Re on W's site next to interstitial H in 2H-WSe2 (P63/mmc) (2H polytype, at the measured lattice, charge 0, atom: Se with 2 W at 2.52 to 2.58 Å and 1 Re at 2.58 Å, 2.5 Å from the defect) was studied in r2SCAN ΔSCF (remark: such values missed their lab check, which had only other elements), where its core-level Se 3d binding-energy shift (relative to the perfect crystal) equals -0.11 eV, its initial-state part of the Se 3d shift (relative to the perfect crystal) equals -0.02 eV and its final-state (screening) part of the Se 3d shift (relative to the perfect crystal) equals -0.09 eV. A pair made of a Zn-site vacancy and Cl incorporated on the Se sublattice in zinc-blende ZnSe (F-43m) (charge -1, atom: Se with 3 Zn at 2.38 to 2.40 Å, 2.3 Å from the defect) was studied in r2SCAN ΔSCF (remark: such values missed their lab check, which had only other elements), where its core-level Se 3d binding-energy shift (relative to the perfect crystal) equals -1.04 eV, its initial-state part of the Se 3d shift (relative to the perfect crystal) equals -1.07 eV and its final-state (screening) part of the Se 3d shift (relative to the perfect crystal) equals 0.03 eV.